Calculated properties

When BaHg3Po4 (space group No. 121) is calculated with r²SCAN+rVV10, the density is 9.07 g/cm³, the energy above competing phases is 79 meV/atom, the cohesive energy is 2.20 eV/atom and the states at Fermi level is 0.26 per eV per atom.

When Bi3Ti3O11 (space group No. 13) is calculated with r²SCAN, the volume is 11.8 Å³ per atom.